[rigid-ion Morse (force field)] rocksalt strontia: longitudinal sound velocity v_l (polycrystalline) = 5.102 km/s, transverse acoustic velocity v_T in polycrystalline form = 2.868 km/s, elastic-constant Debye temperature T_D = 369.3 K; vs experiment: longitudinal speed of sound = 5.761 km/s (240 K, Hill average of single-crystal elastic constants), transverse speed of sound = 3.43 km/s (300 K, Hill average of single-crystal elastic constants), Debye temperature = 438.1 K (rock salt, 298 K, from elastic constants, Hill average of single-crystal elastic constants, ultrasonic pulse)